DFT results

r²SCAN predicts that CaCu3Se3 (space group R-3) has an ε′(633 nm) of 4.9 and an imaginary part of the dielectric constant at a wavelength of 633 nm of 1.1.